[r2SCAN] quaternary Heusler GaNiCoMn: compression modulus = 180 GPa
[r2SCAN+rVV10] Cs2Rh3S4 (space group Fmmm): mean atomic volume = 25.1 Å^3/atom
[r2SCAN] In4RhY5 (space group P4/mmm): compression modulus = 68 GPa
[r2SCAN] Np2O2Cl5 (space group C2/m), Np-237 Moessbauer spectrometry: neptunium isomer shift referenced to NpAl2 = -16 mm/s